DFT results

At the PBEsol on r2SCAN+rVV10 geometries level, an unsupported 6-cation-layer (100) slab cleaved from ferroelectric o-ZrO2 (Pca21) (polar axis c, 1×2 cell, bare, doped with 1 N for O and 1 F for O per 51 Å² cell, dopants in the outermost cation layer) (remark: the same calculation in r2SCAN+rVV10 missed its lab check; the doped film is only metastable with the dopants in the middle) shows a segregation energy E_seg relative to the slab center (negative = favorable) of -0.825 eV per N.